crystal & space group & case & method & typical distance from Ag to the nearest Ag [Å] & typical distance from Ag to the nearest Ir [Å] & typical distance from Ir to the nearest Ir [Å] \\
\hline
Ir (iridium) & Fm$\bar{3}$m, No. 225 & silver atoms randomly occupying iridium lattice sites, 5.8 defects per 100 lattice sites & PBEsol & 3.45 & 2.73 & 2.68 \\